Computed values

Ga4Cu8Mn2TiSc in I4/mmm
functional: PET-OMat-S (machine-learned potential)
E_f: -0.2 eV/atom